First-principles data

ordered GeSe0.5Te0.5, 2D form, in-plane uniaxial ε = +2%, ⊥ shortest lattice translation by DFT (LDA) -> ionization potential (IP) 4.49 eV
ordered Zr0.25Ti0.75S2, 2D form by DFT-PBEsol -> ionization potential (IP) 5.94 eV
YLuCl6, 2D form, biaxial in-plane strain ε = +0.75% by HSE06@PBE -> ionization potential (IP) 9.36 eV
Ti4N4Cl3Br, sheet by r2SCAN+rVV10 (remark: doubtful) -> ionization potential (IP) 6.79 eV
MoS2, sheet, +1% biaxial strain in its plane by rev-vdW-DF2 -> ionization potential (IP) 5.88 eV
WHfTe4, 2D form by hybrid DFT (HSE06) (remark: doubtful: the step to a band edge, which was taken from another method's bands, may not hold here) -> ionization potential (IP) 5.46 eV
ordered GeS0.5Se0.5, 2D form by revPBE (remark: doubtful: it relaxed to a cell whose proportions differ from the given one's by over 8%) -> ionization potential (IP) 5.06 eV
W2S3Se, sheet, +2% uniaxial strain along a shortest lattice vector by DFT (LDA) (remark: doubtful) -> ionization potential (IP) 5.45 eV
germanium selenide, 2D form, uniaxial strain εxx = +3%, x ∥ shortest lattice vector by PW91 (remark: doubtful: the k-points may have missed a band edge, or a crossing of bands) -> ionization potential (IP) 4.79 eV
GaS, sheet, -1.6% uniaxial strain along a shortest lattice vector by DFT-PBEsol -> ionization potential (IP) 6.27 eV
platinum diselenide, 2D form, biaxial in-plane strain ε = -1.5% by DFT-PBE -> ionization potential (IP) 5.51 eV
TlGaSSe, 2D form by BLYP (remark: doubtful) -> ionization potential (IP) 5.32 eV
LiGaBr4, sheet by hybrid DFT (HSE06) -> ionization potential (IP) 7.87 eV
antimony trisulfide, 2D form, biaxial in-plane strain ε = +0.75% by HSE06@PBE -> ionization potential (IP) 5.71 eV
InGaS2, sheet, +1.5% biaxial strain in its plane by DFT-PBEsol (remark: doubtful) -> ionization potential (IP) 6.44 eV
Pb2SSe, sheet, +2% biaxial strain in its plane by DFT (r2SCAN) -> ionization potential (IP) 4.66 eV
ZrSSe, sheet, on the lattice of PtSSe by rSCAN -> ionization potential (IP) 5.96 eV
CdSeMoO6, 2D form by rSCAN -> ionization potential (IP) 8.93 eV
HfSSe, 2D form by HSE06@PBE -> ionization potential (IP) 6.29 eV
GaAsP2, 2D form, uniaxial strain εxx = +1.5%, x ∥ shortest lattice vector by HSE06@PBE (remark: doubtful) -> ionization potential (IP) 6.15 eV
Mo2S3Se, sheet, +1.5% uniaxial strain along a shortest lattice vector by DFT (r2SCAN) (remark: doubtful) -> ionization potential (IP) 5.70 eV
Hf2ZrS6, 2D form, biaxial in-plane strain ε = -1% by DFT-PBEsol -> ionization potential (IP) 6.23 eV
SnBiSbSe4, sheet by DFT-PBEsol -> ionization potential (IP) 5.39 eV
CoSBr, sheet by DFT (r2SCAN) -> ionization potential (IP) 5.74 eV